Computed values

Ni3Pd in Fm-3m, no. 225
functional: GGA-PBE
average volume per atom: 12 Å³/atom

Sr2HfPbO6 in P4/mmm
functional: SevenNet-l3i5+D3(BJ) (machine-learned potential)
formation enthalpy: -2.6 eV atom⁻¹